Within r2SCAN + T-matrix and Boltzmann transport, a lithium atom occupying an indium lattice site (Li_{In}) in bixbyite In2O3 in Ia-3, no. 206 (In site of C2 symmetry, q = +1, 1 unpaired e⁻, no free-carrier scattering, n_d = 1×10²⁰ cm⁻³, T = 300 K, RTA) (remark: this method missed its lab check on dopants that give free carriers; the defect's scattering is probably a little low; leaves out scattering by the defect's spin or reorientation; rough, as an atom is too loosely held to be harmonic) is found to have a frequency below which phonons contribute 50% of κ_L of 1.2 THz and a mean free path below which phonons carry 50% of the heat of 170 nm. a polar Pca2_1 ZrO2(001) slab between the Ti faces of two TiN(111) electrodes shorted together (8 cation planes thick, rock-salt TiN strained to fit the film, abrupt single-domain model, polarization counted from cubic fluorite, with 1/2 O removed and 1/2 N added for each outermost cation at its top interface, polarized away from the top interface) was studied in r2SCAN+rVV10 (remark: not checked against measurements; a band edge is near the Fermi level in r2SCAN+rVV10, so carriers may spill into the film; electrons in the film probably pin an interface's barrier; a band edge is near the Fermi level in r2SCAN+rVV10, so carriers may spill into the film in the reference capacitor; electrons in the film probably pin an interface's barrier in the reference capacitor), where its change in electron barrier height at the top interface relative to the stoichiometric interface equals 0.13 eV. Within LAK ΔSCF on r2SCAN geometries, an O atom (bonded to 2 Zr at 2.13 to 2.23 Å and 2 Hf at 2.16 to 2.23 Å; 2.8 Å from the defect's centre; 4.1 Å into the orthorhombic Hf0.5Zr0.5O2 from the electrode's outer plane that the polarization points towards) at interstitial F (2.5 Å into the orthorhombic Hf0.5Zr0.5O2 from the electrode's outer plane that the polarization points towards) in a stack of orthorhombic Hf0.5Zr0.5O2 film between (001)-oriented tungsten electrodes, with 6.0 extra oxygen atoms per square nanometer (remark: atoms' shifts narrowly missed their lab check; one small model of the interface; the stack has a lower, rebuilt form; includes a wider rearrangement of the stack; the shift's zero is unsure by a few tenths of an eV) is found to have an O 1s core-level binding-energy shift relative to the mean line 3 to 5.5 Å from the metal in the defect-free orthorhombic Hf0.5Zr0.5O2 of 0.22 eV. the wet-etch step in which F⁻(aq) cleaves the B-O bond of B(OH)2-OSi(OH)3 (model cluster for borosilicate glass) (no extra explicit H2O, [etchant] = 1 M, associative mechanism) was studied in DLPNO-CCSD(T)/CBS//B3LYP-D4 plus ωB97M-V/SMD solvation (remark: this method missed its lab check; with so few waters the barrier may be far off), where its ΔG‡ at 25 °C (maximum rise in G from the reactants or any prior minimum) equals 83.0 kJ mol⁻¹ and its log10 of the Eyring rate constant per bond (s⁻¹) at 25 °C and 1 M etchant equals -1.8. A bismuth atom occupying an yttrium lattice site (Bi_{Y}) in bixbyite Y2O3 (Y site surrounded by 6 O atoms averaging 2.28 Å away, m_tot(q = +2) = 0 μB, m_tot(q = +1) = 1 μB) was studied in DD-r2SCAN + one-dimensional multiphonon theory with HSE06 coupling (remark: one charge is never the lowest (negative U); the host also self-traps holes; such values missed their lab check badly, and real capture can be far faster), where its direct NMP hole capture cross section, 300 K, charge state +1 equals 2.7e-23 cm². an additional cobalt atom in an amorphous Si-rich SiN:H matrix with 13 atomic percent hydrogen (charge state +2, E_F at midgap, averaged over the lowest-energy site of each cell) was studied in PBEsol on r2SCAN geometries (remark: not checked against measurements; the glass is a bond-switching model; charge or spin leaves the guest in some cells; the glass settled further in some cells; this method may prefer other sites), where its solution energy referenced to bulk Co equals 3.05 eV and its solution energy relative to a free Co atom equals -2.77 eV. Within LDA, a parallel bilayer of GaSe-type AlS on PtS2 sliding from AbC AbbA to AbC BccB stacking (sites lettered from the bottom, anions in capitals, strained to a common lattice) (remark: not checked against measurements) is found to have a peak interlayer shear stress (out of AbC AbbA stacking) of 456 MPa. Within PBE0-D3(BJ)/SMD//B3LYP-D4, HO2⁻ cleavage of the Si–N bond in Si(NH2)(OH)2–NHSiH3 (Si3N4 cluster model) in aqueous solution, without O–O bond scission (1 M etchant, 3 more waters treated explicitly, associative channel) (remark: this method missed its lab check) is found to have a Gibbs energy change ΔG for forming the prereaction complex from the separated reactants at 25 °C of -6.3 kJ mol⁻¹, a G_rel of the 1st TS (forming Si–O bond, 25 °C, zero at separated reactants) of 33.4 kJ mol⁻¹, a free-energy difference at 25 °C (first intermediate, an adduct, minus separated reactants) of 18.4 kJ mol⁻¹, a Gibbs free energy of the second transition state (H transfer) relative to the separated reactants at 25 °C of 35.0 kJ mol⁻¹, a relative Gibbs energy of the adduct INT2 (25 °C, separated reactants as zero) of 29.2 kJ mol⁻¹ and a ΔG(TS3, Si–N cleavage) vs. separated reactants at 25 °C of 34.0 kJ mol⁻¹. Within r²SCAN, Si-site Zr at a full 60° dislocation in Si in Fd-3m, no. 227 (Burgers vector 1/2⟨110⟩, line along ⟨110⟩, glide plane (111), core structure: glide set, with a 5/7 ring and its core atoms paired along the line, one defect per 15.4 Å of line) is found to have a shortest interatomic distance from Zr in the bulk crystal (charge state 0) of 2.54 angstrom, a Löwdin charge of Zr in the bulk, charge state 0 of 0.62 e and a ΔV_rel (bulk, q = 0) of 6.6 Å³. the reaction N2O* → NO* + N* on Mo(110) precovered with 1.7 C6H6 per nm² (1.75 nm² cell) was studied in optB88-vdW//rev-vdW-DF2 (remark: the same calculation in rev-vdW-DF2 missed its lab check on clean surfaces' barriers; an adsorbed state may be short-lived; it may split as it lands; the barrier may be too high, as the path starts above the reactants' lowest state; the layer rearranges into a higher form than its reference, and a lower one may exist; a lower path, on which other bonds change too, may exist), where its E_a from the adsorbed reactant equals 0.77 eV. the oxidation of the Cd–Te bond in the CdTe cluster model Cd(OH)(H2O)2-TeH by Br2 in aqueous solution (1 M etchant, +3 explicit H2O, multi-step oxidation) was studied in LC-ωPBE-D3(BJ)/SMD//B3LYP-D4 (remark: this method missed its lab check; rough, as its top isn't a saddle; the metal has fewer neighbors than in many solids, so may react far more easily than its film; the metal may hold too few waters; ωB97M-V's barriers on metals are below measured ones), where its ΔG‡ at 25 °C (maximum rise in G from the reactants or any prior minimum) equals 8.7 kJ mol⁻¹ and its log10 of the Eyring rate constant per bond (s⁻¹) at 25 °C and 1 M etchant equals 11.3. Within r2SCAN on HSE06 geometries, C on O's site next to W on Hf's site in monoclinic HfO2 in P21/c (charge +1, spin 1/2, on the O site with 4 Hf at a mean 2.20 Å, about C1 symmetry, nucleus: Hf with 6 O at 2.03 to 2.23 Å and 1 C at 2.44 Å, 2.44 Å from the atom with the most spin) (remark: this charge is never the stable one) is found to have an atomic spin population (Voronoi partitioning) of 0.046 electrons. Within r2SCAN+rVV10//rev-vdW-DF2, SiH3Cl adsorbed on Si-terminated Mo3Si(110) precovered with 5.9 I per nm² (simulation cell of 1.35 nm² in the surface plane) (remark: the same calculation in rev-vdW-DF2 missed its lab check on clean surfaces) is found to have an adsorption energy E_ads (negative = bound) of -0.24 eV. Within HSE06, a zinc atom occupying a hafnium lattice site (Zn_{Hf}) in hafnon (HfSiO4) (charge -1, spin 1/2, about Cs symmetry, nucleus: Si with 4 O at 1.57 to 1.67 Å, 1.67 Å from the atom with the most spin) (remark: this charge is never the stable one; the isotropic part lacks core polarization) is found to have a smallest-magnitude principal value of the ²⁹Si hyperfine tensor of 26.7 MHz, a median-magnitude eigenvalue of A(²⁹Si) of 28.9 MHz and a ²⁹Si HF tensor principal value A_ii (largest in magnitude) of 29.3 MHz. Within RPBE on rescaled r2SCAN geometries, the V_Ti–N complex in TiC in Fm-3m, no. 225 (5-fold Ti-coordinated N, matrix C moved away from the lattice positions, vacancy E_f included, relative to N in N2(g) and removed Ti in its elemental phase) (remark: not checked against measurements) is found to have a solution energy E_sol excluding zero-point energy of 3.93 eV and an energy of solution corrected for zero-point vibrations using r2SCAN frequencies of 3.95 eV. Within r2SCAN+rVV10, a polar Pca2_1 Hf0.5Zr0.5O2(001) slab between the Ti faces of two TiN(111) electrodes shorted together (8 cation planes thick, ordered alloy, rock-salt TiN strained to fit the film, abrupt single-domain model, polarization counted from cubic fluorite, with 1/2 O removed and 1/2 N added for each outermost cation at its top interface, polarized toward the top interface, planes counted from the interface that the polarization points away from) (remark: not checked against measurements; the film became distorted at an interface) is found to have an average atoms-in-molecules (AIM) charge per cation in cation layer 7 of 2.54 e and an average atoms-in-molecules (AIM) charge per cation in cation layer 8 of 2.00 e.